DFT results

Calculations on KSr₁₅Ir₈Ta₈O₄₈ [P1] with DFT-r2SCAN yield a V/N of 13 Å³ per atom.